According to harmonic transition-state theory on optB88-vdW//rev-vdW-DF2, the reaction CHCHCHCHCH* → CHCHCH* + C2H2* on Si-terminated CoSi2(111) (remark: the same calculation in rev-vdW-DF2 missed its lab check on barriers) has a log10 k_f(200 °C) in s⁻¹ of 3.5, a log10 k_f(300 °C) in s⁻¹ of 5.2, a log10 k_f(400 °C) in s⁻¹ of 6.3 and a log10 k_b (s⁻¹ per site, unit coverages) at 300 °C of 3.6.
According to harmonic transition-state theory on rev-vdW-DF2, the reaction CpH* → (Cp)* + H* on Al-terminated RuAl(100) (remark: this method missed its lab check on barriers) has a log10 k_f(200 °C) in s⁻¹ of 6.0, a log10 k_f(300 °C) in s⁻¹ of 7.4, a log10 k_f(400 °C) in s⁻¹ of 8.3, a log10 k_b (s⁻¹ per site, unit coverages) at 300 °C of 5.2 and a log10 of the reactive uptake coefficient per gas-surface collision at T = 300 °C of 0.0.
At the harmonic transition-state theory on RPBE//rev-vdW-DF2 level, I2* → 2 I* on Si-terminated IrSi(011) (b < a < c setting) (remark: the saddle is mainly another motion than the bond's breaking) shows a log10 k_f(200 °C) in s⁻¹ of 11.1, a log10 k_f(300 °C) in s⁻¹ of 11.3, a log10 k_f(400 °C) in s⁻¹ of 11.4, a log10 k_b (s⁻¹ per site, unit coverages) at 300 °C of -3.7 and a log10 of the reactive uptake coefficient per gas-surface collision at T = 300 °C of -0.2.
According to harmonic transition-state theory on optB88-vdW//rev-vdW-DF2, the formation of Cp_ads and H_ads from CpH_ads on the Ni/Si-terminated NiSi(111) slab (remark: the same calculation in rev-vdW-DF2 missed its lab check on barriers) has a log10 k_f(200 °C) in s⁻¹ of 5.5, a log10 k_f(300 °C) in s⁻¹ of 6.9, a log10 k_f(400 °C) in s⁻¹ of 7.9, a log10 k_b (s⁻¹ per site, unit coverages) at 300 °C of 2.4 and a log10 of the reactive uptake coefficient per gas-surface collision at T = 300 °C of 0.0.
At the harmonic transition-state theory on RPBE//rev-vdW-DF2 level, the reaction CH3NH* → CH2NH* + H* on Mo(111) shows a log10 k_f(200 °C) in s⁻¹ of 5.6, a log10 k_f(300 °C) in s⁻¹ of 6.8, a log10 k_f(400 °C) in s⁻¹ of 7.7 and a log10 k_b (s⁻¹ per site, unit coverages) at 300 °C of 5.4.
At the harmonic transition-state theory on rev-vdW-DF2 level, CH2C(C)CH2* + O* → CH2C(C)CH* + OH* on Ru(10-15) (remark: this method missed its lab check on barriers) shows a log10 k_fwd (s⁻¹ per site, unit coverages) at 200 °C of -6.6, a log10 k_fwd (s⁻¹ per site, unit coverages) at 300 °C of -3.2, a log10 k_fwd (s⁻¹ per site, unit coverages) at 400 °C of -0.8 and a log10 k_b (s⁻¹ per site, unit coverages) at 300 °C of 4.6.
At the harmonic transition-state theory on optB88-vdW//rev-vdW-DF2 level, the Rh(111) surface reaction step RhCl3(s) + BH2(s) → RhCl2(s) + BH2Cl(s), with (s) denoting an adsorbed surface species (remark: the same calculation in rev-vdW-DF2 missed its lab check on barriers) shows a log10 k_fwd (s⁻¹ per site, unit coverages) at 200 °C of 6.8, a log10 k_fwd (s⁻¹ per site, unit coverages) at 300 °C of 7.7, a log10 k_fwd (s⁻¹ per site, unit coverages) at 400 °C of 8.3 and a log10 k_b (s⁻¹ per site, unit coverages) at 300 °C of 9.6.
At the harmonic transition-state theory on r²SCAN+rVV10//rev-vdW-DF2 level, the decomposition of chemisorbed or physisorbed CH3O to surface-bound CH3 and O on Al/Co-terminated CoAl(110) (remark: the same calculation in rev-vdW-DF2 missed its lab check on barriers; the slab's lower magnetic state isn't used) shows a log10 k_f(200 °C) in s⁻¹ of -3.1, a log10 k_f(300 °C) in s⁻¹ of -0.3, a log10 k_f(400 °C) in s⁻¹ of 1.7 and a log10 k_b (s⁻¹ per site, unit coverages) at 300 °C of -7.6.
According to harmonic transition-state theory on RPBE//rev-vdW-DF2, the splitting of the adsorbed aluminum acetylacetonate complex Al(acac)I2 into surface-bound Al(acac)I and I species on Al3Sc(111) terminated by a mixed Al–Sc plane (acac: acetylacetonate) has a log10 k_f(200 °C) in s⁻¹ of 11.0, a log10 k_f(300 °C) in s⁻¹ of 11.3, a log10 k_f(400 °C) in s⁻¹ of 11.5, a log10 k_b (s⁻¹ per site, unit coverages) at 300 °C of 9.9 and a log10 of the reactive uptake coefficient per gas-surface collision at T = 300 °C of -7.8.
According to harmonic transition-state theory on rev-vdW-DF2, *CH2N → *CH2 + *N on NbSi2(10-12) (Si-terminated) (remark: this method missed its lab check on barriers; the surface itself rearranges) has a log10 k_f(200 °C) in s⁻¹ of 3.8, a log10 k_f(300 °C) in s⁻¹ of 5.4, a log10 k_f(400 °C) in s⁻¹ of 6.6 and a log10 k_b (s⁻¹ per site, unit coverages) at 300 °C of 0.8.
At the harmonic transition-state theory on rev-vdW-DF2 level, the reaction Al(CH3)2ClI* + TiI3* → Ti(CH3)I3* + Al(CH3)ClI* on the Al-terminated Al3Ti(110) surface (remark: this method missed its lab check on barriers; only an estimate, as no saddle converged) shows a log10 k_fwd (s⁻¹ per site, unit coverages) at 200 °C of 1.4, a log10 k_fwd (s⁻¹ per site, unit coverages) at 300 °C of 3.1, a log10 k_fwd (s⁻¹ per site, unit coverages) at 400 °C of 4.3 and a log10 k_b (s⁻¹ per site, unit coverages) at 300 °C of 0.7.
At the harmonic transition-state theory on optB88-vdW//rev-vdW-DF2 level, the reaction Ti(CH3CH(CH3)O)4(NH2)* → Ti(CH3CH(CH3)O)4(NH)* + H* on N/Ti-terminated TiN(100) (remark: the same calculation in rev-vdW-DF2 missed its lab check on barriers) shows a log10 k_f(200 °C) in s⁻¹ of -0.4, a log10 k_f(300 °C) in s⁻¹ of 2.0, a log10 k_f(400 °C) in s⁻¹ of 3.7 and a log10 k_b (s⁻¹ per site, unit coverages) at 300 °C of 7.3.
At the harmonic transition-state theory on RPBE//rev-vdW-DF2 level, Cl abstraction from SiCl3OC(CH3)(CHC(CH3)(O))* by the Ru/Si-terminated CsCl-type RuSi(110) surface to give SiCl2OC(CH3)(CHC(CH3)(O))* and Cl* (remark: a lower, chelated state may have been missed; the reactant is unbound in this method, so this means little) shows a log10 k_f(200 °C) in s⁻¹ of -0.1, a log10 k_f(300 °C) in s⁻¹ of 2.1 and a log10 k_f(400 °C) in s⁻¹ of 3.6.
At the harmonic transition-state theory on rev-vdW-DF2 level, *SiBr2I → *SiBrI + *Br on TaSi2(10-12) (Si-terminated) (remark: this method missed its lab check on barriers) shows a log10 k_f(200 °C) in s⁻¹ of 10.0, a log10 k_f(300 °C) in s⁻¹ of 10.5, a log10 k_f(400 °C) in s⁻¹ of 10.8 and a log10 k_b (s⁻¹ per site, unit coverages) at 300 °C of 8.2.
According to harmonic transition-state theory on r²SCAN+rVV10//rev-vdW-DF2, the dissociation of adsorbed Mo(OH) into adsorbed MoO and H on Mo/Si-terminated tetragonal MoSi2(110) (remark: the same calculation in rev-vdW-DF2 missed its lab check on barriers) has a log10 k_f(200 °C) in s⁻¹ of 0.4, a log10 k_f(300 °C) in s⁻¹ of 2.4, a log10 k_f(400 °C) in s⁻¹ of 3.8 and a log10 k_b (s⁻¹ per site, unit coverages) at 300 °C of 2.8.
At the harmonic transition-state theory on rev-vdW-DF2 level, the reaction SiH3Br* → SiH2Br* + H* on Si-terminated C54-TiSi2(111) (remark: this method missed its lab check on barriers; a pose with a barely broken bond is lower; the saddle is mainly another motion than the bond's breaking) shows a log10 k_f(200 °C) in s⁻¹ of 11.0, a log10 k_f(300 °C) in s⁻¹ of 10.9 and a log10 k_f(400 °C) in s⁻¹ of 10.9.
At the harmonic transition-state theory on RPBE//rev-vdW-DF2 level, the surface reaction SiHN(C(CH3)(NCH(CH3)2))(CH(CH3)2)(ads) → SiN(C(CH3)(NCH(CH3)2))(CH(CH3)2)(ads) + H(ads) on NiSi2(111) (Si termination) shows a log10 k_f(200 °C) in s⁻¹ of 9.2, a log10 k_f(300 °C) in s⁻¹ of 9.8, a log10 k_f(400 °C) in s⁻¹ of 10.2 and a log10 k_b (s⁻¹ per site, unit coverages) at 300 °C of 8.0.
At the harmonic transition-state theory on optB88-vdW//rev-vdW-DF2 level, the reaction CHCCHO* + O* → CHCCO* + OH* on Cu(111) (remark: the same calculation in rev-vdW-DF2 missed its lab check on barriers) shows a log10 k_fwd (s⁻¹ per site, unit coverages) at 200 °C of 4.0, a log10 k_fwd (s⁻¹ per site, unit coverages) at 300 °C of 5.7, a log10 k_fwd (s⁻¹ per site, unit coverages) at 400 °C of 6.9 and a log10 k_b (s⁻¹ per site, unit coverages) at 300 °C of 3.1.
At the harmonic transition-state theory on r²SCAN+rVV10//rev-vdW-DF2 level, SiCl2(ads) → SiCl(ads) + Cl(ads) on Ni-terminated δ-Ni2Si(100) (axes b < a < c) (remark: the same calculation in rev-vdW-DF2 missed its lab check on barriers) shows a log10 k_f(200 °C) in s⁻¹ of 10.9, a log10 k_f(300 °C) in s⁻¹ of 11.2, a log10 k_f(400 °C) in s⁻¹ of 11.4, a log10 k_b (s⁻¹ per site, unit coverages) at 300 °C of 10.8 and a log10 of the reactive uptake coefficient per gas-surface collision at T = 300 °C of 0.0.
According to harmonic transition-state theory on optB88-vdW//rev-vdW-DF2, the reaction Al(N(CH3)2)2(Me-amd)* → Al(N(CH3)2)(Me-amd)* + N(CH3)2* on Al/Ni-terminated NiAl(110) (Me-amd: N,N'-dimethylacetamidinate) (remark: the same calculation in rev-vdW-DF2 missed its lab check on barriers) has a log10 k_f(200 °C) in s⁻¹ of 11.7, a log10 k_f(300 °C) in s⁻¹ of 12.3, a log10 k_f(400 °C) in s⁻¹ of 12.7, a log10 k_b (s⁻¹ per site, unit coverages) at 300 °C of 8.5 and a log10 of the reactive uptake coefficient per gas-surface collision at T = 300 °C of 0.0.
At the harmonic transition-state theory on optB88-vdW//rev-vdW-DF2 level, the decomposition of chemisorbed or physisorbed AlHF to surface-bound AlF and H on Al/Rh-terminated RhAl(110) (remark: the same calculation in rev-vdW-DF2 missed its lab check on barriers; a bond is so stretched that an adsorbate may be little more than its pieces) shows a log10 k_f(200 °C) in s⁻¹ of 13.0, a log10 k_f(300 °C) in s⁻¹ of 13.0 and a log10 k_f(400 °C) in s⁻¹ of 13.0.
At the harmonic transition-state theory on optB88-vdW//rev-vdW-DF2 level, *Ta(CH3)2 → *Ta(CH2)(CH3) + *H on Al3Ta(110) (Al-terminated) (remark: the same calculation in rev-vdW-DF2 missed its lab check on barriers; the barrier may be too low, as DFT didn't follow the whole path) shows a log10 k_f(200 °C) in s⁻¹ of 6.4, a log10 k_f(300 °C) in s⁻¹ of 7.4, a log10 k_f(400 °C) in s⁻¹ of 8.2 and a log10 k_b (s⁻¹ per site, unit coverages) at 300 °C of 10.1.
At the harmonic transition-state theory on RPBE//rev-vdW-DF2 level, SiCl2OC(CH3)(CHC(CH3)(O))* → acac* + SiCl2* on the Si-terminated (011) surface of MnP-type RhSi (b < a < c) (acac: acetylacetonate) (remark: the saddle has no imaginary mode on a rigid slab) shows a log10 k_f(200 °C) in s⁻¹ of 7.3, a log10 k_f(300 °C) in s⁻¹ of 8.6, a log10 k_f(400 °C) in s⁻¹ of 9.4 and a log10 k_b (s⁻¹ per site, unit coverages) at 300 °C of 11.1.
At the harmonic transition-state theory on rev-vdW-DF2 level, the loss of one H atom from adsorbed CHC to the Ir(211) surface, leaving C2* and H* (remark: this method missed its lab check on barriers) shows a log10 k_f(200 °C) in s⁻¹ of 3.0, a log10 k_f(300 °C) in s⁻¹ of 4.9, a log10 k_f(400 °C) in s⁻¹ of 6.1 and a log10 k_b (s⁻¹ per site, unit coverages) at 300 °C of 5.4.